Simulation summary

As7 Be8 Eu1 Na7 O32 Si1 (I-4) by r2SCAN (remark: the magnetic order is undecided) -> net magnetic moment μ 0.1 μB/atom